| crystal | system | method | remark | oxygen-17 isotropic hyperfine coupling (HFC) [MHz] | principal value of A(¹⁷O) with the smallest magnitude [MHz] | principal value of A(¹⁷O) with the second-largest magnitude [MHz] | ¹⁷O hyperfine principal value (largest in magnitude) [MHz] |
|---|---|---|---|---|---|---|---|
| low-density amorphous InGaZnO4 (5.24 g/cm³) | O atom (neighbours Zn at 2.06 Å (which has 4 O), Ga at 2.09 Å (5 O), In at 2.15 Å (3 O), In at 2.19 Å (5 O); 4.33 Å from the defect) at an O vacancy holding one H (charge 0; as H on metal; the missing O was bonded to 2 In and 1 Ga; nearest metals Ga at 1.9 Å, In at 2.3 Å, In at 2.4 Å, In at 2.9 Å and Ga at 3.2 Å) | r2SCAN | not checked against measurements; a learned potential made the glass; this form is never the stable one in HSE06 | -104 | -92.0 | -93.0 | -127 |
| amorphous Ga-Zn oxide (Ga:Zn = 2:1) | O atom (neighbours Ga at 1.77 Å (which has 3 O), Ga at 1.93 Å (5 O), Ga at 2.08 Å (5 O); 2.64 Å from the defect) at an O vacancy (charge +1; the missing O was bonded to 2 Ga and 1 Zn; nearest metals Ga at 1.7 Å, Ga at 1.7 Å, Zn at 2.1 Å, Zn at 3.6 Å and Zn at 3.8 Å) | HSE06 on r²SCAN geometries | not checked against measurements; a learned potential made the glass; this form is never the stable one in HSE06 | -18.1 | -4.7 | -5.4 | -44.2 |